Calculated properties

| formula | symmetry | system | theory | remark | orbital contribution to the transverse MR ratio (3-axis avg., B·λ = 100 T·nm) [%] | orbital contribution to the transverse MR ratio (3-axis avg., B·λ = 1000 T·nm) [%] | longitudinal orbital magnetoresistance Δρ/ρ at Bℓ = 100 T nm, averaged over three axes [%] | longitudinal orbital magnetoresistance Δρ/ρ at Bℓ = 1000 T nm, averaged over three axes [%] |
|---|---|---|---|---|---|---|---|---|
| NbOsTe4 | Pmn21 | r2SCAN structure, axes a < b < c | r2SCAN + Boltzmann transport with a constant mean free path | not checked against measurements; without dispersion, so weakly bound layers or chains may lie too far apart | 2.5 | 89 | 0.59 | 11 |
| C15b MgCu4Sn | - | r2SCAN structure | r2SCAN + Boltzmann transport with a constant mean free path | not checked against measurements | 1.2 | 61 | 0.41 | 11 |